DFT results

We ran rev-vdW-DF2 on r2SCAN+rVV10 geometries on one Sb atom on free-standing monolayer 1H-WS2 with two S vacancies, one in each face and as close as they can be (remark: not checked against measurements) and found that its activation energy for penetration of the sheet from the site where it lands is 4.59 eV.

When 1T-HfS<sub>2</sub> monolayer, free-standing, with one top-side S point vacancy and one Pd atom is calculated with HSE06+rVV10 on r2SCAN+rVV10 geometries (remark: not checked against measurements), the permeation barrier through the sheet from the upper side, relative to the adsorption site where the atom lands is 2.69 eV and the through-layer migration barrier for an atom landing on the lower face, relative to its landing site is 1.08 eV.

We ran RPBE on r2SCAN+rVV10 geometries on single Sb atom on free-standing ML 1H-WSe<sub>2</sub> with a pair of nearest-neighbour vacant Se columns (remark: not checked against measurements; leaving the opening costs more) and found that its activation energy for penetration of the sheet from the site where it lands is 2.11 eV.

We ran RPBE on r2SCAN+rVV10 geometries on one Sr atom on free-standing graphene with a divacancy (remark: not checked against measurements; assumes that the spin changes freely) and found that its activation energy for penetration of the sheet from the site where it lands is 4.77 eV.